Computed values

When LaMg4Ru [Pmma] is calculated with DFT (r2SCAN), the lanthanum 5d occupation number per atom is 2.7, the mean energy of the filled lanthanum 5d states measured from the Fermi level is -1.80 eV, the lanthanum 4f occupation number per atom is 0.3, the mean energy of the filled lanthanum 4f states measured from the Fermi level is -1.64 eV, the ruthenium 4d occupation number per atom is 7.9 and the mean energy of the filled ruthenium 4d states measured from the Fermi level is -2.00 eV.

When Pd2ErSi [Pnma, orthorhombic] is calculated with DFT (r2SCAN), the erbium 5d occupation number per atom is 2.0, the mean energy of the filled erbium 5d states measured from the Fermi level is -2.99 eV, the palladium 4d occupation number per atom is 9.3, the mean energy of the filled palladium 4d states measured from the Fermi level is -3.81 eV, the silicon 3p occupation number per atom is 3.0 and the mean energy of the filled silicon 3p states measured from the Fermi level is -3.70 eV.

When GaGeSb [P-3m1, trigonal] is calculated with r²SCAN+rVV10, the gallium 4s occupation number per atom is 1.1, the mean energy of the filled gallium 4s states measured from the Fermi level is -6.90 eV, the gallium 4p occupation number per atom is 2.1, the mean energy of the filled gallium 4p states measured from the Fermi level is -3.54 eV, the germanium 4s occupation number per atom is 1.4 and the mean energy of the filled germanium 4s states measured from the Fermi level is -9.28 eV.

When HoCa3Sb3 [Cc, monoclinic] is calculated with r²SCAN+rVV10, the holmium 5d occupation number per atom is 2.0, the antimony 5s occupation number per atom is 1.7, the DOS-weighted average of E − E_VBM over occupied Sb 5s states is -8.94 eV, the antimony 5p occupation number per atom is 4.6 and the DOS-weighted average of E − E_VBM over occupied Sb 5p states is -2.06 eV.

We ran DFT (r2SCAN) on Sc4Rh2Cu3 [C2/m] and found that its scandium 3d occupation number per atom is 1.9, its mean energy of the filled scandium 3d states measured from the Fermi level is -2.33 eV, its rhodium 4d occupation number per atom is 8.5, its mean energy of the filled rhodium 4d states measured from the Fermi level is -2.87 eV, its copper 3d occupation number per atom is 9.7 and its mean energy of the filled copper 3d states measured from the Fermi level is -3.28 eV.

We ran r²SCAN+U on SnPuInCl6 [P42nm, tetragonal] and found that its indium 5s occupation number per atom is 1.9, its DOS-weighted average of E − E_VBM over occupied In 5s states is -2.08 eV, its indium 5p occupation number per atom is 0.7, its plutonium 6d occupation number per atom is 1.7, its plutonium 5f occupation number per atom is 5.2 and its DOS-weighted average of E − E_VBM over occupied Pu 5f states is -0.94 eV.

We ran DFT (r2SCAN) on Cu2La2Si [Cmmm, orthorhombic] and found that its lanthanum 5d occupation number per atom is 2.3, its mean energy of the filled lanthanum 5d states measured from the Fermi level is -2.22 eV, its lanthanum 4f occupation number per atom is 0.2, its mean energy of the filled lanthanum 4f states measured from the Fermi level is -1.43 eV, its copper 3d occupation number per atom is 9.7 and its mean energy of the filled copper 3d states measured from the Fermi level is -3.20 eV.

When Al3Co3Si4 [Im-3m, cubic] is calculated with DFT (r2SCAN), the cobalt 3d occupation number per atom is 8.1, the mean energy of the filled cobalt 3d states measured from the Fermi level is -2.27 eV, the aluminum 3p occupation number per atom is 2.0, the mean energy of the filled aluminum 3p states measured from the Fermi level is -4.50 eV, the silicon 3p occupation number per atom is 2.7 and the mean energy of the filled silicon 3p states measured from the Fermi level is -4.68 eV.

When FeCoNa2F8 [Cmmm, orthorhombic] is calculated with r²SCAN+U, the cobalt 3d occupation number per atom is 6.6, the DOS-weighted average of E − E_VBM over occupied Co 3d states is -4.78 eV, the iron 3d occupation number per atom is 5.5, the DOS-weighted average of E − E_VBM over occupied Fe 3d states is -5.41 eV, the fluorine 2p occupation number per atom is 5.7 and the DOS-weighted average of E − E_VBM over occupied F 2p states is -2.41 eV.

When Zr2BaAs2O [P4/mmm, tetragonal] is calculated with DFT (r2SCAN), the barium 5p occupation number per atom is 6.0, the mean energy of the filled barium 5p states measured from the Fermi level is -14.60 eV, the zirconium 4d occupation number per atom is 2.7, the mean energy of the filled zirconium 4d states measured from the Fermi level is -3.33 eV, the arsenic 4s occupation number per atom is 1.7 and the mean energy of the filled arsenic 4s states measured from the Fermi level is -11.02 eV.

We ran r²SCAN+rVV10 on C13H8CuN7S [P21/m, monoclinic] and found that its hydrogen 1s occupation number per atom is 0.6, its DOS-weighted average of E − E_VBM over occupied H 1s states is -7.00 eV, its sulfur 3p occupation number per atom is 4.4 and its DOS-weighted average of E − E_VBM over occupied S 3p states is -3.44 eV.

When LaCN2F [Cmcm, orthorhombic] is calculated with DFT (r2SCAN), the lanthanum 5d occupation number per atom is 1.1, the DOS-weighted average of E − E_VBM over occupied La 5d states is -4.03 eV, the lanthanum 4f occupation number per atom is 0.2, the DOS-weighted average of E − E_VBM over occupied La 4f states is -2.86 eV, the carbon 2p occupation number per atom is 1.9 and the DOS-weighted average of E − E_VBM over occupied C 2p states is -5.06 eV.

We ran DFT (r2SCAN) on GaCr4GeN2 [P-6m2, hexagonal] and found that its chromium 3d occupation number per atom is 4.8, its mean energy of the filled chromium 3d states measured from the Fermi level is -2.77 eV, its gallium 4s occupation number per atom is 1.1, its mean energy of the filled gallium 4s states measured from the Fermi level is -6.95 eV, its gallium 4p occupation number per atom is 2.3 and its mean energy of the filled gallium 4p states measured from the Fermi level is -3.81 eV.

When La3Rb4SbS8 [R-3m, rhombohedral] is calculated with r²SCAN+rVV10, the rubidium 4p occupation number per atom is 6.0, the DOS-weighted average of E − E_VBM over occupied Rb 4p states is -10.44 eV, the lanthanum 5d occupation number per atom is 1.7, the lanthanum 4f occupation number per atom is 0.2, the DOS-weighted average of E − E_VBM over occupied La 4f states is -1.15 eV and the antimony 5s occupation number per atom is 1.9.

When PtKCs2O2 [Pnnm, orthorhombic] is calculated with r²SCAN+rVV10, the oxygen 2p occupation number per atom is 5.2 and the DOS-weighted average of E − E_VBM over occupied O 2p states is -3.37 eV.

When ZnFe4V [F-43m, cubic] is calculated with DFT (r2SCAN), the vanadium 3d occupation number per atom is 3.9, the mean energy of the filled vanadium 3d states measured from the Fermi level is -2.06 eV, the iron 3d occupation number per atom is 6.8, the mean energy of the filled iron 3d states measured from the Fermi level is -2.64 eV, the zinc 3d occupation number per atom is 10 and the mean energy of the filled zinc 3d states measured from the Fermi level is -7.36 eV.